Computed values

formula  symmetry  case  theory  remark  result
gaseous ZrCpH  -  name: (cyclopentadienyl)hydridozirconium  ωB97M-V without VV10//ωB97X-D3(BJ)  not checked against measurements  mean static electronic polarizability ⟨α⟩ 18.0 Å^3
gaseous Ru(C2H4)(CO)2⁺  -  doublet, cation of: dicarbonyl(ethylene)ruthenium  ωB97X-D3(BJ)  -  lowest CO ligand spin population (Hirshfeld) 0.00; highest Hirshfeld spin population among the CO ligands 0.01
polar Pca2₁ Hf$_{0.75}$Zr$_{0.25}$O$_2$ containing Sr on 6.25% of cation sites together with compensating O-site vacancies on 3.12% of O sites  -  stress-free, Hf$_{23}$Zr$_7$Sr$_2$O$_{62}$ SQS supercell, one configuration  DFT-LDA  not checked against measurements  cell parameter a 5.213 Å; lattice constant b 4.990 Å; lattice constant c 5.054 Å
SiFI3 adsorbed on Si-terminated tetragonal WSi2(112)  -  -  rev-vdW-DF2  -  fluorine–silicon bond length in the adsorbate 1.60 Å; largest Si-I bond length inside the adsorbate 2.48 Å
gaseous Me2SO2  -  name: dimethyl sulfone  ωB97M-V//ωB97X-D3(BJ)  -  ionisation energy (vertical) 10.86 eV; ionization energy (adiabatic) 10.49 eV
indium-doped wurtzite GaN (8.33% of cation sites)  -  (0001) film, biaxial strain ε = +3%, one Ga$_{44}$In$_4$N$_{48}$ quasirandom cell, no domain walls  DFT-LDA  the same calculation in r2SCAN+rVV10 missed its lab check  effective thin-film piezoelectric coefficient d$_{33}$,f (substrate-clamped, along the surface normal) 3.74 pm/V
gas-phase reaction GeCl3(OSiMe3) → GeCl3 + OSiMe3  -  -  a collision-limit estimate on ωB97M-V//PBE0-D3(BJ)  not checked against measurements  maximum possible log10 k∞ at 200 °C, k∞ in s⁻¹ -27.3; maximum possible log10 k∞ at 300 °C, k∞ in s⁻¹ -19.1; maximum possible log10 k∞ at 400 °C, k∞ in s⁻¹ -13.3
SrIrIn$_4$  Pmma, #51  r²SCAN geometry, b < c < a setting  PBEsol + Boltzmann transport with a constant mean free path  the same calculation in r2SCAN missed its lab check  ordinary low-field Hall coefficient R$_H$ for B ∥ a at 295 K (negative for electrons) 8.57 ×10⁻¹⁰ m³/C; 295 K ordinary Hall coeff. (low field, B along b, − for electrons, + for holes) 8.24 ×10⁻¹⁰ m³/C; low-field ordinary Hall coefficient R$_H$ at 295 K for B ∥ c 9.54 ×10⁻¹⁰ m³/C; direction-averaged ordinary low-field Hall coefficient R$_H$ at 295 K (negative for electrons) 8.79 ×10⁻¹⁰ m³/C
tetragonal (P42/nmc) HfO2 with Ce on 6.25% of the cation sites  -  clamped to the polar phase's (001) plane at -3% biaxial strain, in its own lowest orientation, one quasi-random Hf30Ce2O64 cell  DFT (r2SCAN)  not checked against measurements  mean high-frequency relative permittivity 4.88
parallel bilayer of Bi2Se3 on InSe in AbbA CaBcA stacking  -  anion positions in capital letters, lowest plane first, strained to remove the lattice mismatch  optB86b-vdW  not checked against measurements  calculated E$_{gap}$ 0.71 eV
adsorbate-free anatase TiO$_2$(101)  -  ordered monolayer of the thiol C8H18S (R-SH → RS* + H*, R = octyl, H* on a surface anion), 3.45 molecules/nm², 2 per cell  rev-vdW-DF2  protons moved, so the layer isn't quite the equation's product  total number of gauche linkages in the tails 0 per cell; average number of bonds formed with the substrate 1 per molecule; average S–Ti bond length (molecule–surface) 2.77 Å
amorphous InGaZnO4 (cooled at 270 K/ps)  -  O atom (bonded to 1 Ga and 3 Zn; 3.63 Å from the defect) at an O vacancy holding one H (charge -1; as H on metal; the missing O was bonded to 2 In and 1 Ga; nearest metals Zn at 1.7 Å, In at 2.0 Å, In at 2.5 Å, Zn at 3.0 Å and Ga at 3.5 Å)  DFT (r2SCAN)  such values missed their lab check; a learned potential made the glass; it may ionize in a larger cell; metals trap two of the electrons, and in HSE06 such forms are almost never as stable as charge +1  C_Q(¹⁷O) -2.84 MHz; quadrupolar asymmetry parameter η$_Q$ 0.73